Cu2Au2InSb (Imm2) | DFT-r2SCAN (remark: doubtful: the cell and its end members may not have kept one structure) | excess enthalpy over a mechanical mixture of F-43m Cu4InSb and F-43m Au4InSb: -28.85 meV atom⁻¹